DFT results

[HSE06's gap, shifted by Allen-Heine-Cardona theory (r2SCAN) and a learned potential's expansion (of a structure that only it relaxed)] LuCuO2 (space group R-3m): renormalised energy gap at 300 K based on r2SCAN phonons = 3.37 eV
[HSE06's gap, shifted by Allen-Heine-Cardona theory (r2SCAN) and a learned potential's expansion (of a structure that only it relaxed)] BaYCuSe3 (space group #63): renormalised energy gap at 300 K based on r2SCAN phonons = 1.69 eV